Calculated properties

crystal, symmetry, system, theory, remark, result
hexagonal Cs4PCl, P-6m2, -, optB86b-vdW, -, effective mass of electrons 0.27 mₑ
orthorhombic MgCd2SnO4, Amm2, +1% strain applied along the [010] axis, PBE+D3(BJ), -, calculated smallest valence-to-conduction band gap at the same k-point 0.671 eV
2H-copper(I) gallium oxide, -, biaxially strained by +3% in the (0001) plane, DFT (PBEsol), -, lowest zone-center optical phonon frequency (negative if imaginary) 50.79 cm⁻¹
ordered Mg0.5Cd0.5Cl2, -, "nanosheet, uniaxial strain of +2% in the sheet plane, transverse to the shortest primitive vector", DFT (PBEsol), -, resulting in-plane strain in the transverse direction -0.559 %
tetragonal Ba2PbGeO6, P4/mmm, at the lattice parameters of Ba2PbSnO6, r2SCAN meta-GGA, -, average DOS within approximately ±0.2 eV of the Fermi level 0.375 states/eV per atom
rhombohedral AlGa3SbP3, R3m, -, DFT (PBE), -, effective mass of electrons 0.10 mₑ
monoclinic LN, C2/m, +1% strain applied along the [010] axis, CHGNet 0.3.0+D3(BJ) (machine-learned potential), -, strain energy 0.346 meV atom⁻¹; σ_uniaxial (tensile > 0) 0.866 GPa
orthorhombic TiWSi4, Amm2, -, MACE-MPA-0 (machine-learned potential), doubtful: it relaxed to a cell whose proportions differ from the given one's by over 8%, average volume per atom 14 Å³ per atom